Relaxed structures from a DFT study of P on In's site next to Se on P's site in InP (F-43m)

They can include metastable forms and reference structures, such as a clean host or a free molecule. Learned potentials proposed many of the starting structures, and made any amorphous part.

A periodic cell (In127P128Se, charge +2, net moment 1 μB), relaxed in HSE06:
256
Lattice="-11.8044 11.8044 11.8044 11.8044 -11.8044 11.8044 11.8044 11.8044 -11.8044" pbc="T T T"
In 11.749 8.915 -8.888
In 8.915 11.749 -8.888
P 7.376 7.377 -7.374
P 13.266 7.439 -7.437
P 7.439 13.266 -7.438
P 10.338 10.338 -7.346
In 5.896 5.896 -5.895
In 11.803 5.934 -5.931
In 8.841 8.842 -5.883
In 5.934 11.803 -5.931
P 7.368 4.421 -4.42
P 13.278 4.453 -4.447
P 4.421 7.368 -4.42
P 10.331 7.378 -4.424
P 7.378 10.331 -4.424
P 4.453 13.278 -4.447
In 11.808 2.966 -2.964
In 17.699 2.962 -2.956
In 14.756 5.908 -2.955
In 2.966 11.808 -2.964
In 5.907 14.757 -2.955
In 2.962 17.7 -2.956
In 5.899 2.941 -2.943
In 2.941 5.899 -2.943
In 8.852 5.897 -2.949
In 11.803 8.85 -2.939
In 5.897 8.852 -2.949
In 8.85 11.803 -2.939
P 7.391 1.479 -1.479
P 13.277 1.484 -1.481
P 4.414 4.414 -1.472
P 10.335 4.431 -1.478
P 16.233 4.427 -1.475
P 1.479 7.391 -1.479
P 7.374 7.374 -1.479
P 13.286 7.376 -1.472
P 4.431 10.335 -1.478
P 10.326 10.326 -1.471
P 1.484 13.277 -1.481
P 7.376 13.286 -1.472
P 4.427 16.234 -1.475
P 1.393 1.394 -1.228
In 5.942 0.01 0.01
In 8.868 2.953 -0.002
In 14.751 2.953 -0.003
In 0.01 5.942 0.01
In 5.902 5.902 0.003
In 11.81 5.902 0
In 8.85 8.85 0.001
In 2.953 8.868 -0.002
In 5.902 11.81 0
In 11.8 11.801 0.005
In 2.953 14.752 -0.003
In 2.997 2.997 0.097
P 0.185 0.185 0.185
P 1.394 -1.228 1.394
P -1.228 1.394 1.394
P 7.391 -1.479 1.479
P 13.277 -1.481 1.484
P 4.479 1.494 1.494
P 10.334 1.471 1.471
P 16.228 1.474 1.474
P 7.39 4.432 1.467
P 13.284 4.428 1.477
P 1.494 4.479 1.494
P -1.479 7.391 1.479
P 4.432 7.39 1.467
P 10.334 7.38 1.472
P 1.471 10.334 1.471
P 7.38 10.334 1.472
P -1.481 13.277 1.484
P 4.428 13.284 1.477
P 1.474 16.228 1.474
In 5.899 -2.943 2.941
In 11.811 2.943 2.943
In 17.72 2.938 2.939
In -2.943 5.899 2.941
In 8.863 5.905 2.944
In 14.768 5.897 2.948
In 11.814 8.85 2.943
In 5.905 8.863 2.944
In 2.943 11.811 2.943
In 8.85 11.814 2.943
In 5.896 14.768 2.948
In 2.938 17.72 2.939
In 11.808 -2.964 2.966
In 17.7 -2.956 2.962
In 8.868 -0.002 2.953
In 14.751 -0.003 2.953
In 2.997 0.097 2.998
In 0.096 2.997 2.997
In 5.945 2.979 2.979
In 2.979 5.946 2.979
In -0.003 8.868 2.953
In -2.964 11.808 2.966
In -0.003 14.752 2.953
In -2.956 17.7 2.962
P 7.368 -4.42 4.421
P 4.414 -1.472 4.414
P 10.335 -1.478 4.431
P 16.234 -1.475 4.427
P 7.39 1.467 4.432
P 13.284 1.477 4.428
P -1.472 4.414 4.414
P 4.434 4.434 4.434
P 10.326 4.413 4.413
P 16.249 4.417 4.417
P -4.42 7.368 4.421
P 1.467 7.39 4.432
P 7.371 7.371 4.411
P 13.287 7.375 4.425
P -1.478 10.335 4.431
P 4.413 10.327 4.413
P 10.328 10.328 4.414
P 1.477 13.284 4.428
P 7.375 13.287 4.425
P -1.475 16.234 4.427
P 4.417 16.249 4.417
P 13.278 -4.447 4.453
P 1.494 1.494 4.479
P -4.448 13.278 4.453
In 5.896 -5.895 5.896
In 11.803 -5.931 5.934
In 14.757 -2.955 5.908
In 2.941 -2.943 5.899
In 8.852 -2.949 5.897
In 0.01 0.01 5.942
In 5.902 0.003 5.902
In 11.81 0 5.902
In -2.943 2.941 5.899
In 8.863 2.944 5.905
In 14.768 2.948 5.897
In 2.979 2.979 5.946
In -5.895 5.896 5.896
In 0.002 5.902 5.902
In 5.908 5.909 5.909
In 11.815 5.874 5.874
In 8.847 8.847 5.866
In -2.95 8.852 5.897
In 2.944 8.863 5.905
In -5.931 11.803 5.934
In 0 11.81 5.902
In 5.874 11.815 5.874
In 11.801 11.801 5.877
In -2.955 14.757 5.908
In 2.947 14.768 5.897
P 10.294 7.334 7.334
P 7.334 10.294 7.334
P 7.376 -7.374 7.377
P 13.266 -7.438 7.439
P 4.421 -4.42 7.368
P 10.331 -4.424 7.378
P 1.479 -1.479 7.391
P 7.374 -1.479 7.374
P 13.286 -1.472 7.376
P -1.48 1.479 7.391
P 4.432 1.467 7.39
P 10.334 1.472 7.38
P -4.42 4.421 7.368
P 1.467 4.432 7.39
P 7.371 4.411 7.371
P 13.287 4.425 7.376
P -7.374 7.377 7.377
P -1.479 7.374 7.374
P 4.411 7.371 7.371
P -4.424 10.331 7.378
P 1.472 10.334 7.38
P 13.265 10.331 7.379
P -7.438 13.266 7.439
P -1.472 13.286 7.376
P 4.425 13.287 7.375
P 10.331 13.265 7.379
In 11.835 8.743 8.743
In 8.742 11.836 8.742
In 8.841 -5.883 8.842
In 11.803 -2.939 8.85
In 8.85 0.001 8.85
In 8.847 5.866 8.847
In -5.883 8.842 8.842
In 0.001 8.85 8.85
In 5.866 8.847 8.847
In -2.939 11.803 8.85
In 11.748 -8.888 8.914
In 5.897 -2.949 8.852
In 2.953 -0.002 8.868
In 5.905 2.944 8.863
In 11.814 2.943 8.85
In -0.003 2.953 8.868
In -2.95 5.897 8.852
In 2.944 5.905 8.863
In -8.888 11.749 8.915
In 2.943 11.814 8.85
P 10.338 -7.346 10.338
P 7.378 -4.424 10.332
P 4.431 -1.478 10.336
P 10.326 -1.471 10.326
P 1.471 1.471 10.334
P 7.38 1.472 10.334
P -1.478 4.431 10.336
P 4.413 4.413 10.327
P 10.328 4.414 10.328
P 7.334 7.334 10.294
P -4.424 7.378 10.331
P 1.472 7.38 10.334
P 13.265 7.379 10.331
P -7.346 10.338 10.338
P -1.471 10.326 10.326
P 4.414 10.328 10.328
Se 10.294 10.295 10.294
P 7.378 13.265 10.331
In 8.914 -8.888 11.749
In -8.888 8.915 11.749
In 5.934 -5.931 11.803
In 2.966 -2.964 11.808
In 8.85 -2.939 11.803
In 5.902 0 11.81
In 11.8 0.005 11.801
In 2.943 2.943 11.811
In 8.85 2.943 11.814
In -2.964 2.966 11.808
In -5.931 5.934 11.803
In 0 5.902 11.81
In 5.874 5.874 11.815
In 11.801 5.877 11.801
In 8.742 8.743 11.836
In -2.939 8.85 11.803
In 2.943 8.85 11.814
In 0.005 11.801 11.801
In 5.877 11.801 11.801
P 7.439 -7.437 13.266
P 4.453 -4.448 13.278
P 1.484 -1.481 13.277
P 7.376 -1.472 13.286
P -1.481 1.484 13.277
P 4.428 1.477 13.284
P 1.477 4.428 13.284
P 7.375 4.425 13.287
P -4.448 4.453 13.278
P -7.438 7.439 13.266
P -1.473 7.376 13.286
P 4.425 7.375 13.287
P 10.331 7.379 13.265
P 7.379 10.331 13.265
In 5.907 -2.955 14.757
In 2.953 -0.003 14.752
In 5.897 2.948 14.768
In -0.003 2.953 14.752
In -2.955 5.908 14.757
In 2.948 5.897 14.769
P 4.427 -1.475 16.234
P 1.474 1.474 16.228
P -1.475 4.427 16.234
P 4.417 4.417 16.249
In 2.962 -2.956 17.7
In 2.938 2.938 17.72
In -2.956 2.962 17.7

A periodic cell (In127P128Se, charge +1), relaxed in HSE06:
256
Lattice="-11.8044 11.8044 11.8044 11.8044 -11.8044 11.8044 11.8044 11.8044 -11.8044" pbc="T T T"
In 8.704 11.807 -8.705
P 7.378 7.377 -7.378
P 13.259 7.446 -7.447
P 10.327 10.351 -7.394
P 7.285 13.321 -7.285
In 5.898 5.899 -5.898
In 11.804 5.94 -5.942
In 8.856 8.851 -5.907
In 5.846 11.793 -5.846
P 7.368 4.422 -4.42
P 4.414 7.357 -4.415
P 10.327 7.381 -4.433
P 7.373 10.318 -4.425
P 4.392 13.284 -4.392
In 11.809 2.966 -2.966
In 8.849 5.9 -2.955
In 14.751 5.908 -2.967
In 11.8 8.855 -2.953
In 2.978 17.661 -2.979
In 5.893 2.944 -2.942
In 2.937 5.881 -2.937
In 5.896 8.838 -2.946
In 2.93 11.795 -2.93
In 8.849 11.795 -2.948
In 5.902 14.745 -2.939
P 7.385 1.48 -1.477
P 13.278 1.483 -1.484
P 19.198 1.477 -1.454
P 4.358 4.357 -1.455
P 10.33 4.429 -1.482
P 16.229 4.432 -1.486
P 7.354 7.348 -1.47
P 1.47 7.374 -1.47
P 13.278 7.38 -1.483
P 4.425 10.322 -1.474
P 10.322 10.321 -1.474
P 1.462 13.278 -1.462
P 7.38 13.272 -1.472
P 4.433 16.217 -1.464
P 1.504 19.124 -1.504
In 11.81 0.008 0.008
In 17.698 0.008 0.008
In 2.88 2.853 0.028
In 8.86 2.954 0
In 14.752 2.955 -0.009
In -0.008 5.911 0.008
In 5.865 5.863 0
In 11.803 5.904 -0.006
In 8.838 8.838 -0.004
In 2.949 8.851 0.004
In -0.008 11.798 0.008
In 5.901 11.798 0.001
In 2.951 14.745 0.007
In 0.013 17.681 -0.013
P 7.385 -1.477 1.48
P 13.278 -1.484 1.483
P 19.198 -1.454 1.477
P 4.443 1.462 1.462
P 10.33 1.479 1.479
P 16.222 1.478 1.478
P 1.453 4.41 1.477
P 7.374 4.424 1.474
P 13.276 4.424 1.468
P -1.479 7.386 1.478
P 4.423 7.372 1.477
P 10.324 7.374 1.47
P 1.483 10.331 1.483
P 7.375 10.322 1.474
P -1.479 13.279 1.478
P 4.431 13.274 1.481
P 1.477 16.224 1.48
P -1.462 19.165 1.462
Se -1.691 1.689 1.689
In 5.893 -2.942 2.945
In 2.88 0.028 2.853
In 2.953 5.897 2.948
In 14.743 5.902 2.941
In 11.797 8.853 2.94
In 8.85 11.804 2.944
In 2.942 17.716 2.944
In -0.028 20.728 2.853
In 11.809 -2.966 2.966
In 8.86 0 2.954
In 14.752 -0.009 2.955
In 5.906 2.954 2.954
In 11.805 2.952 2.952
In 17.668 2.965 2.965
In -2.966 5.941 2.965
In 8.85 5.905 2.952
In 5.904 8.85 2.955
In 0.009 8.856 2.955
In -2.952 11.803 2.951
In 2.966 11.8 2.966
In 0 14.749 2.954
In 5.899 14.756 2.955
In -2.954 17.702 2.954
In -0.003 3.099 3.099
P 7.368 -4.421 4.422
P 4.358 -1.455 4.357
P 10.33 -1.482 4.429
P 16.229 -1.486 4.432
P 1.454 1.477 4.41
P 7.374 1.474 4.424
P 13.276 1.468 4.424
P 4.428 4.426 4.426
P 10.322 4.423 4.423
P 16.206 4.438 4.439
P -4.439 7.403 4.438
P 1.486 7.38 4.431
P 7.382 7.384 4.437
P 13.268 7.371 4.413
P -1.468 10.333 4.424
P 10.324 10.327 4.419
P -4.423 13.286 4.423
P 1.482 13.279 4.429
P 7.38 13.278 4.43
P -1.474 16.234 4.424
P 4.42 16.241 4.422
P -1.517 4.518 4.518
P 4.456 10.334 4.451
In 5.898 -5.898 5.899
In 11.804 -5.942 5.94
In 8.849 -2.955 5.9
In 14.751 -2.967 5.908
In 2.937 -2.937 5.881
In -0.008 0.008 5.911
In 5.865 0 5.863
In 11.803 -0.006 5.904
In 2.953 2.948 5.897
In 14.743 2.941 5.902
In -2.966 2.965 5.941
In 8.85 2.952 5.905
In -5.899 5.899 5.899
In 5.905 5.906 5.906
In 11.803 5.895 5.895
In -2.941 8.866 5.902
In 2.967 8.858 5.908
In 8.86 8.862 5.912
In -5.894 11.806 5.894
In 0.006 11.805 5.904
In 5.941 11.804 5.94
In -2.952 14.759 5.905
In 2.954 14.76 5.9
In 0.011 5.958 5.958
P 7.354 -1.47 7.348
P 1.47 16.255 7.348
P 7.378 -7.378 7.377
P 13.259 -7.447 7.446
P 4.414 -4.415 7.358
P 10.327 -4.433 7.381
P 1.47 -1.47 7.374
P 13.278 -1.483 7.38
P -1.479 1.478 7.386
P 4.423 1.477 7.372
P 10.324 1.47 7.374
P -4.439 4.438 7.403
P 1.486 4.431 7.38
P 7.382 4.437 7.384
P 13.268 4.413 7.371
P -7.37 7.37 7.37
P -1.48 7.412 7.412
P 4.447 7.39 7.39
P 10.333 7.376 7.376
P -4.413 10.34 7.371
P 1.482 10.331 7.379
P 7.447 10.349 7.447
P -7.375 13.275 7.375
P -1.47 13.285 7.374
P 4.432 13.281 7.381
In 5.896 -2.946 8.838
In 8.838 -0.004 8.838
In 5.904 2.955 8.85
In -5.857 8.826 8.826
In 11.892 8.799 8.799
In -8.798 11.716 8.798
In 8.856 -5.907 8.852
In 11.8 -2.953 8.855
In 2.949 0.004 8.851
In 11.797 2.94 8.853
In 0.009 2.955 8.856
In -2.941 5.902 8.866
In 2.967 5.908 8.858
In 8.86 5.912 8.862
In 0.009 8.874 8.875
In 5.923 8.868 8.868
In -2.94 11.811 8.853
In 2.953 11.808 8.855
In 8.951 11.833 8.924
In 5.907 14.753 8.851
P 7.373 -4.425 10.318
P 4.425 -1.474 10.322
P 10.322 -1.474 10.321
P 1.484 1.483 10.331
P 7.375 1.474 10.322
P -1.468 4.424 10.333
P 10.324 4.419 10.327
P 4.456 4.451 10.334
P -4.413 7.371 10.34
P 1.482 7.379 10.331
P 7.447 7.447 10.349
P -7.319 10.3 10.3
P -1.473 10.342 10.342
P 4.43 10.334 10.334
P 10.327 -7.395 10.351
P 10.619 10.38 10.38
P -10.379 12.989 10.379
In -8.799 8.798 11.716
P -11.675 11.676 11.676
In 8.704 -8.705 11.807
In 5.846 -5.846 11.793
In 2.93 -2.93 11.795
In 8.849 -2.948 11.795
In -0.008 0.008 11.798
In 5.901 0.001 11.798
In 8.85 2.944 11.804
In -2.952 2.951 11.804
In 2.966 2.966 11.8
In -5.895 5.894 11.806
In 0.006 5.904 11.805
In 5.941 5.94 11.804
In -2.94 8.853 11.811
In 2.953 8.855 11.808
In 8.951 8.924 11.833
In -5.877 11.792 11.792
P -10.379 10.379 12.989
P 7.285 -7.286 13.321
P 4.392 -4.392 13.284
P 1.462 -1.462 13.278
P 7.38 -1.472 13.272
P -1.479 1.478 13.279
P 4.431 1.481 13.274
P -4.423 4.423 13.286
P 1.482 4.429 13.279
P 7.38 4.43 13.278
P -7.375 7.375 13.275
P -1.47 7.374 13.285
P 4.432 7.381 13.281
In 5.902 -2.939 14.745
In 2.951 0.007 14.745
In 0 2.954 14.749
In 5.899 2.955 14.756
In -2.952 5.905 14.759
In 2.954 5.9 14.76
In 5.907 8.851 14.753
P 4.433 -1.464 16.217
P 1.477 1.48 16.224
P -1.474 4.424 16.234
P 4.42 4.422 16.241
P 1.47 7.348 16.255
In 2.978 -2.979 17.661
In 0.013 -0.013 17.681
In 2.942 2.944 17.716
In -2.954 2.954 17.702
P 1.504 -1.504 19.124
P -1.462 1.462 19.165
In -0.028 2.853 20.728

A periodic cell (In127P128Se, charge +2, net moment 1 μB), relaxed in DD-r2SCAN (10.3% exact exchange):
256
Lattice="-11.784 11.784 11.784 11.784 -11.784 11.784 11.784 11.784 -11.784" pbc="T T T"
In 11.728 8.899 -8.874
In 8.898 11.729 -8.874
P 7.363 7.364 -7.362
P 13.242 7.426 -7.426
P 7.425 13.243 -7.426
P 10.319 10.32 -7.334
In 5.885 5.886 -5.886
In 11.782 5.924 -5.922
In 8.825 8.826 -5.873
In 14.719 8.845 -5.895
In 5.923 11.782 -5.922
In 8.844 14.719 -5.895
P 7.355 4.413 -4.413
P 13.254 4.445 -4.441
P 4.412 7.355 -4.413
P 10.313 7.364 -4.417
P 7.364 10.313 -4.417
P 13.259 10.306 -4.406
P 4.444 13.255 -4.441
P 10.306 13.259 -4.406
In 11.787 2.961 -2.96
In 17.668 2.956 -2.95
In 14.73 5.896 -2.95
In 2.96 11.788 -2.96
In 5.896 14.731 -2.95
In 2.956 17.669 -2.95
In 8.835 5.886 -2.945
In 5.886 8.836 -2.945
In 11.782 8.834 -2.934
In 8.833 11.782 -2.934
P 7.377 1.475 -1.478
P 13.252 1.481 -1.479
P 4.406 4.406 -1.472
P 10.317 4.423 -1.476
P 16.205 4.419 -1.472
P 7.36 7.361 -1.477
P 13.262 7.363 -1.47
P 4.422 10.317 -1.476
P 10.307 10.307 -1.469
P 1.481 13.253 -1.479
P 7.362 13.263 -1.47
P 4.418 16.205 -1.472
P 1.391 1.391 -1.228
In 5.931 0.009 0.009
In 8.852 2.947 -0.003
In 14.724 2.947 -0.003
In 0.008 5.932 0.009
In 5.891 5.892 0.002
In 11.788 5.891 0
In 8.833 8.834 0.001
In 2.946 8.852 -0.003
In 5.891 11.789 0
In 11.779 11.779 0.005
In 2.947 14.725 -0.003
In 2.992 2.992 0.094
P 0.189 0.189 0.189
P 1.391 -1.228 1.391
P -1.228 1.391 1.391
P 13.252 -1.479 1.481
P 4.469 1.49 1.49
P 10.315 1.467 1.467
P 16.198 1.471 1.471
P 7.376 4.424 1.464
P 13.26 4.42 1.474
P 1.49 4.47 1.49
P 4.423 7.376 1.464
P 10.315 7.366 1.469
P 1.467 10.316 1.467
P 7.366 10.316 1.469
P -1.48 13.253 1.481
P 4.419 13.26 1.474
P 1.471 16.199 1.471
In 8.852 -0.003 2.947
In 14.724 -0.003 2.947
In 11.789 2.937 2.937
In 17.687 2.933 2.933
In 8.847 5.894 2.938
In 14.741 5.886 2.942
In 5.893 8.847 2.938
In 11.792 8.834 2.937
In -0.004 8.852 2.947
In 2.937 11.79 2.937
In 8.834 11.793 2.937
In -0.004 14.725 2.947
In 5.886 14.742 2.942
In 2.933 17.688 2.933
In 11.787 -2.96 2.961
In 17.669 -2.95 2.956
In 2.992 0.094 2.993
In 0.093 2.992 2.993
In 5.934 2.973 2.973
In 2.972 5.934 2.973
In -2.961 11.788 2.961
In -2.951 17.669 2.956
P 7.355 -4.413 4.413
P 13.254 -4.441 4.445
P 4.406 -1.472 4.406
P 10.317 -1.477 4.423
P 16.205 -1.472 4.419
P 7.376 1.464 4.424
P 13.26 1.474 4.42
P -1.472 4.406 4.406
P 4.425 4.425 4.425
P 10.307 4.404 4.404
P 16.219 4.409 4.409
P -4.414 7.355 4.413
P 1.463 7.376 4.424
P 7.356 7.357 4.402
P 13.263 7.363 4.418
P -1.477 10.317 4.423
P 4.404 10.308 4.404
P 10.309 10.309 4.406
P -4.442 13.255 4.445
P 1.473 13.26 4.42
P 7.362 13.263 4.418
P -1.473 16.205 4.419
P 4.408 16.22 4.409
P 1.49 1.49 4.47
In 5.885 -5.886 5.886
In 11.782 -5.922 5.924
In 14.73 -2.95 5.896
In 8.835 -2.945 5.886
In 0.008 0.009 5.932
In 5.891 0.001 5.892
In 11.788 0 5.891
In 8.847 2.938 5.894
In 14.741 2.942 5.886
In 2.972 2.973 5.934
In -5.887 5.886 5.886
In 0.001 5.892 5.892
In 5.897 5.897 5.897
In 11.793 5.863 5.863
In -2.946 8.836 5.886
In 2.937 8.847 5.894
In 8.83 8.831 5.855
In -5.922 11.782 5.924
In -0.001 11.789 5.891
In 5.862 11.793 5.863
In 11.779 11.78 5.866
In -2.951 14.731 5.896
In 2.942 14.742 5.886
P 10.275 7.32 7.32
P 7.319 10.276 7.32
P 7.363 -7.362 7.364
P 13.242 -7.426 7.426
P 4.412 -4.413 7.355
P 10.313 -4.417 7.364
P 7.36 -1.477 7.361
P 13.262 -1.47 7.363
P 4.423 1.464 7.376
P 10.315 1.469 7.367
P -4.414 4.413 7.355
P 1.463 4.424 7.376
P 7.357 4.402 7.357
P 13.263 4.417 7.363
P -7.363 7.364 7.364
P -1.478 7.361 7.361
P 4.402 7.357 7.357
P -4.418 10.313 7.364
P 1.469 10.316 7.367
P 13.24 10.313 7.366
P -7.427 13.243 7.426
P 10.313 13.241 7.366
P -1.471 13.263 7.363
P 4.417 13.263 7.363
In 11.813 8.726 8.726
In 8.725 11.814 8.726
In 8.825 -5.873 8.826
In 14.719 -5.895 8.845
In 5.886 -2.945 8.836
In 11.782 -2.934 8.834
In 8.833 0.001 8.834
In 5.893 2.938 8.847
In 11.792 2.937 8.834
In -2.946 5.886 8.836
In 2.937 5.894 8.847
In 8.83 5.855 8.831
In -5.874 8.826 8.826
In 0 8.834 8.834
In 5.854 8.831 8.831
In -2.935 11.782 8.834
In 2.937 11.793 8.834
In -5.896 14.719 8.845
In 11.728 -8.874 8.899
In 2.946 -0.003 8.852
In -0.004 2.947 8.853
In -8.875 11.729 8.899
P 10.319 -7.334 10.32
P 7.364 -4.417 10.313
P 13.259 -4.407 10.306
P 4.422 -1.477 10.317
P 10.307 -1.469 10.307
P 1.467 1.467 10.316
P 7.366 1.469 10.316
P -1.477 4.423 10.317
P 4.404 4.404 10.308
P 10.309 4.406 10.309
P 7.319 7.32 10.276
P -4.418 7.364 10.313
P 1.469 7.366 10.316
P 13.24 7.366 10.313
P -7.335 10.32 10.32
P -1.47 10.307 10.307
P 4.406 10.309 10.309
Se 10.271 10.272 10.272
P 7.365 13.241 10.313
In 8.898 -8.874 11.729
In -8.875 8.899 11.729
In 5.923 -5.922 11.782
In 2.96 -2.96 11.788
In 8.833 -2.934 11.782
In 5.891 0 11.789
In 11.779 0.005 11.779
In 2.937 2.937 11.79
In 8.834 2.937 11.793
In -2.961 2.961 11.788
In -5.922 5.924 11.782
In -0.001 5.891 11.789
In 5.862 5.863 11.793
In 11.779 5.866 11.78
In 8.725 8.726 11.814
In -2.935 8.834 11.782
In 2.937 8.834 11.793
In 0.004 11.779 11.779
In 5.865 11.78 11.78
P 7.425 -7.426 13.243
P -7.427 7.426 13.243
P 10.313 7.366 13.241
P 7.365 10.313 13.241
P 4.444 -4.441 13.255
P 10.306 -4.407 13.26
P 1.481 -1.479 13.253
P 7.362 -1.47 13.263
P -1.48 1.481 13.253
P 4.419 1.474 13.26
P -4.442 4.445 13.255
P 1.473 4.42 13.26
P 7.362 4.417 13.263
P -1.471 7.363 13.263
P 4.417 7.362 13.263
P -4.407 10.306 13.26
In 8.844 -5.895 14.719
In 5.896 -2.95 14.731
In 2.947 -0.003 14.725
In -0.004 2.947 14.725
In 5.886 2.942 14.742
In -2.951 5.896 14.731
In 2.942 5.886 14.742
In -5.896 8.845 14.719
P 4.418 -1.472 16.205
P 1.471 1.471 16.199
P -1.473 4.419 16.205
P 4.408 4.409 16.22
In 2.956 -2.95 17.669
In 2.933 2.933 17.688
In -2.951 2.956 17.669
